Crystal, Space group, Theory, ΔH_mix relative to ZnTe (F-43m) and ZnSe (F-43m) [meV per atom]
Zn2TeSe, P-4m2, PET-MAD-S 1.6 (machine-learned potential), 21.78